First-principles data

21R-SiC (space group R3m) by PET-OMat-S (machine-learned potential) => relative energy vs. the P63mc polymorph -1.45 meV per atom